DFT results

Q: What does a learned potential, on a structure that the potential relaxed and DFT didn't give for BaSO₃ (barium sulfite) (space group P2₁/m, #11)?
A: The volume by a learned potential, on a structure that it relaxed and DFT didn't is 15.93 Å³ per atom, the formation energy by a learned potential, on a structure that it relaxed and DFT didn't is -2.486 eV per atom and the energy above rivals by a learned potential, on a structure that it relaxed and DFT didn't is 85 meV per atom.
When BaSO3 (P21/m) is measured, the formation enthalpy is -282.6 kcal/mol (298 K).